Formula & Space group & Case & Theory & Remark & Result \\
\hline
MoOI(ads) → MoO(ads) + I(ads) on Si-terminated Mo$_{5}$Si$_{3}$(110) & - & - & RPBE//rev-vdW-DF2 & this method puts whole depositions too far uphill & energy of reaction with all species adsorbed separately -0.04 eV \\
SiOC(CH$_{3}$)(CHC(CH$_{3}$)(O))* → acac* + Si* on the Rh(100) surface & - & acac: acetylacetonate & RPBE//rev-vdW-DF2 & the barrier may be too low, as DFT didn't follow the whole path & activation energy from the adsorbed reactant 0.65 eV \\
α-cristobalite SiO$_{2}$(101) with a single-silanol density of 4.9 nm⁻² & - & reaction O-Zr(NMe2)3* + H2S → O-Zr(NMe2)2(SH)* + HNMe2 (co-reactant's ligand exchange; following O-H* + Zr(NMe2)4 → O-Zr(NMe2)3* + HNMe2; the grafted Zr is bonded to one O and one OH of the surface), simulation cell of area 1.63 nm² & RPBE//r²SCAN+rVV10 & not checked against measurements; the starting surface has a lower form & reactant adsorption energy (negative if bound) -0.06 eV; overall reaction energy ΔE (isolated reactants → isolated products) -0.34 eV; reaction energy from separated reactants to separated products at the most favorable site found -0.81 eV; relative energy of the adsorbed product state before desorption (separated reactants = 0) -0.28 eV; ΔE$_{des}$ (gaseous product) -0.06 eV \\
rhombohedral InGaZnO$_{4}$ (R3m) with Ce substituting for 11.1% of the Zn (1.4×10²¹ dopants per cm³) & - & crystalline, Ga and Zn in distinct layers, ordered neutral dopants, lattice constants fixed at pristine r2SCAN values, SOC neglected & TASK on r²SCAN geometries & not checked against measurements & mean energy of the second-lowest majority-spin Ce f level in the conduction band (above the valence band edge) 5.02 eV; bottom of the second-lowest majority-spin Ce f level in the conduction band (above the valence band edge) 4.58 eV; top of the second-lowest majority-spin Ce f level in the conduction band (above the valence band edge) 5.35 eV; filling of the second-lowest majority-spin Ce f level in the conduction band 0.0 %; share on Ce of the second-lowest majority-spin Ce f level in the conduction band 87 % \\
gas-phase dissociative electron attachment e⁻ + GeMe3(NiPr2) → GeMe3 + NiPr2⁻ & - & - & PBE0-D3(BJ)//ωB97X-D3(BJ) & not checked against measurements & thermodynamic energy threshold E$_{thr}$ at 0 K 2.32 eV \\
CH$_{3}$CCH* → CH$_{2}$CCH* + H* on Al/Ru-terminated RuAl(110) & - & - & harmonic transition-state theory on rev-vdW-DF2 & this method missed its lab check on barriers & lg(k$_{fwd}$/s⁻¹) at 200 °C 4.9; lg(k$_{fwd}$/s⁻¹) at 300 °C 6.4; lg(k$_{fwd}$/s⁻¹) at 400 °C 7.4; base-10 logarithm of the per-site reverse rate constant in s⁻¹ at 300 °C and unit coverages 8.1; log10 of the reaction probability per incident gas molecule at 300 °C 0.0 \\
diamond cubic silicon & #227 & pair made of a substitutional Pt atom and a substitutional Zn atom, charge -1, spin 1/2, about Cs symmetry, nucleus: Si with 4 Si at 2.35 to 2.36 Å, 3.92 Å from the atom with the most spin, mean of 2 alike & PBEsol on HSE06 geometries & sensitive to the k-mesh; rough, as it's sensitive to the k-mesh; the isotropic part lacks core polarization & isotropic part of the ²⁹Si hyperfine tensor -5.02 MHz; ²⁹Si dipolar hyperfine coupling T (A∥ = a$_{iso}$ + 2T) -1.43 MHz \\
clean Ru(0001) surface & - & band of the symmetric N-C stretch of CH3 bonded to N (4 modes per cell) at the reacting site after the step Ti(NMe2)4 → Ti(NMe2)3* + NMe2*, simulation cell of 1.0 nm² & GGA-PBEsol & not checked against measurements; the product may have lower forms & I$_{IR}$ per cell (E ⊥ surface) 38 km/mol \\
non-crystalline Ga-Zn oxide of metal composition Ga:Zn = 5:1 & - & O atom (bonded to 2 Ga and 1 Zn; 2.80 Å from the defect) at an O vacancy holding one H (charge +1; as H on metal; the missing O was bonded to 3 Ga; nearest metals Ga at 1.7 Å, Ga at 1.8 Å, Ga at 2.6 Å, Ga at 3.3 Å and Ga at 3.4 Å) & r2SCAN meta-GGA & such values missed their lab check; a learned potential made the glass; includes a lasting rearrangement of the glass & ¹⁷O C_Q 5.73 MHz; asymmetry η$_{Q}$ of the quadrupole coupling tensor 0.34 \\
gaseous SiH3(CH2SiMe3) & - & name: (trimethylsilylmethyl)silane & binary-encounter-Bethe (BEB) theory on G0W0 levels//ωB97X-D3(BJ) & this method missed its lab check & σ$_{max}$ (total electron-impact ionization) 20.7 Å² \\
non-crystalline In-Ga oxide of metal composition In:Ga = 2:1 & - & O atom (bonded to 4 In; 3.42 Å from the defect) at an O vacancy (charge +2; the missing O was bonded to 3 In; nearest metals In at 2.2 Å, In at 2.3 Å, In at 2.5 Å, In at 3.4 Å and In at 3.4 Å) & r2SCAN meta-GGA & such values missed their lab check; a learned potential made the glass & ¹⁷O C_Q -2.44 MHz; asymmetry η$_{Q}$ of the quadrupole coupling tensor 0.40 \\
underdense amorphous InGaZnO$_{4}$ of density 5.24 g/cm³ & - & O atom (neighbours Ga at 1.88 Å (which has 4 O), In at 2.10 Å (6 O), Zn at 2.22 Å (5 O), In at 2.36 Å (5 O); 2.82 Å from the defect) at an O vacancy (charge +2; the missing O was bonded to 1 In, 1 Ga and 2 Zn; nearest metals In at 2.3 Å, Zn at 2.4 Å, Zn at 2.5 Å, Ga at 2.8 Å and Zn at 3.4 Å), spectrum broadened by 1 eV, photon energies calibrated using the experimental ZnO peak & LAK with a full core hole on r²SCAN geometries & not checked against measurements; a learned potential made the glass & cross section at the 1st of 3 maxima in the O K-edge NEXAFS spectrum 0.96 Mb; σ$_{abs}$ at O K-edge peak 2 of 3 0.72 Mb; O K-edge NEXAFS cross section at the 3rd of 3 maxima 0.41 Mb \\
Si-O hydrolysis of Si(OH)$_{3}$-OGa(OH)$_{2}$(H$_{2}$O) (Ga silicate cluster) aided by H$_{3}$PO$_{4}$(aq) & - & with 3 extra explicit water molecules and 1 M etchant, via an associative route & ωB97M-V/SMD//B3LYP-D4 & this method missed its lab check; B3LYP-D4 and ωB97M-V disagree, so the saddle may be misplaced; the metal has fewer neighbors than in many solids, so may react far more easily than its film; the metal may hold too few waters; forms with a further bridge, which can be much lower, were left out & Gibbs energy of activation at 25 °C taken as the largest increase from the reactants or any preceding minimum 63.8 kJ mol⁻¹; per-bond log10 TST rate (rate in s⁻¹) for 1 M etchant at T = 25 °C 1.6 \\
Pca2_1 Hf$_{0.5}$Zr$_{0.5}$O$_{2}$(111) ferroelectric capacitor with Ir(111) electrodes under short-circuit boundary conditions & - & 6 cation planes thick, ordered alloy, fcc Ir strained to fit the film, abrupt single-domain model, polarization counted from cubic fluorite, with 1/2 N added for each outermost cation at its top interface, polarized away from the top interface & LDA on r²SCAN+rVV10 geometries & the same calculation in HSE06 missed its lab check & Schottky barrier for electrons Φ$_{Bn}$ (P away from the contact) 2.41 eV; electron barrier height for polarization directed toward the interface 1.95 eV; hole barrier Φ$_{h}$ at the interface with negative bound polarization charge 1.54 eV; hole injection barrier at the electrode to which the polarization points 2.01 eV \\
BN & F-43m & C on N's site next to a vacancy of B, charge 0, spin 1, about C3v symmetry, nucleus: C with 3 B at 1.56 Å, part of the defect, 2.78 Å from the atom with the most spin & HSE06 hybrid DFT & - & principal ¹³C hyperfine coupling constant of smallest magnitude 2.74 MHz; ¹³C hyperfine principal value A$_{2}$ (intermediate in magnitude) 2.74 MHz; largest-magnitude principal component of the carbon-13 HFC tensor -9.78 MHz; part of the ¹³C hyperfine constant a$_{iso}$ due to core-electron spin polarization 3.41 MHz \\
a-InGaZnO (In:Ga:Zn = 2:1:1) & - & O atom (bonded to 2 In and 2 Zn; 2.74 Å from the defect) at an O vacancy with one H 2.9 Å away (charge -1; as H on metal; the missing O was bonded to 2 In, 1 Ga and 1 Zn; the metals nearest to the vacant site are Ga at 1.6 Å, In at 1.9 Å, Zn at 2.3 Å, In at 2.3 Å and Zn at 3.0 Å) & r2SCAN meta-GGA & such values missed their lab check; a learned potential made the glass; it may ionize in a larger cell; metals trap two of the electrons, and in HSE06 such forms are almost never as stable as charge +1 & ¹⁷O C_Q -1.51 MHz; asymmetry η$_{Q}$ of the quadrupole coupling tensor 0.77 \\